Simulation summary

DFT (LDA) gives the (010) surface plane of MgO<sub>2</sub>Zn (space group Cmmm) (film thickness 3.9 Å) a work function Φ of 4.94 eV.

DFT-r2SCAN gives a neutral O vacancy (3-fold site) in GeMgO<sub>6</sub>Ti<sub>2</sub> (space group R3) (vs. pure elements, 40 atoms/cell) (remark: doubtful: it includes the strain energy of another functional's geometry) an energy of formation of 4.99 eV.

revPBE gives Cd<sub>2</sub>HfO<sub>6</sub>Sn (space group Cm) an electron effective mass of 0.26 mₑ.

DFT-PBEsol predicts that a two-dimensional structure of MoReSe<sub>8</sub>W<sub>2</sub> has a computed bandgap energy of 0.00 eV.

DFT-HSE06 gives magnesium metavanadate (space group Amm2) a computed bandgap energy of 3.63 eV.

PBE+D3(BJ) gives a sheet of MoReS4 (space group C2/m) (1 layer) a work function Φ of 4.50 eV.

optB88-vdW gives the (11-20) surface plane of AuCu<sub>3</sub>OS (space group R3m) (film thickness 9.8 Å) (remark: doubtful: it includes the strain energy of another functional's geometry) an E<sub>surf</sub> of 0.63 J m⁻².

DFT-PBE gives a (11-20) film of AuAg (about 9 Å thick ({110} on the underlying cubic axes), with Hg for the outermost Ag) a density of states within about 0.2 eV of the Fermi energy of 0.317 states/eV per atom.